- In4Zn2Ba3 [C2/m]: r²SCAN width of hyperbolic range 0.00 eV, mean interband ε2 from 800 to 2500 nm 34